| Crystal | Case | Functional | Remark | Energy per atom relative to the bulk metal [eV] |
|---|---|---|---|---|
| 2-atom platinum cluster supported on β-Si3N4(10-10) bearing 4.5 NH2 and 4.5 NH per square nanometre | most favorable adsorption geometry found, cluster unreacted with the surface | DFT (PBEsol) | the same calculation in r2SCAN+rVV10 missed its lab check; may include a change of the surface itself; a lower flat form between the capping groups may have been missed | 2.83 |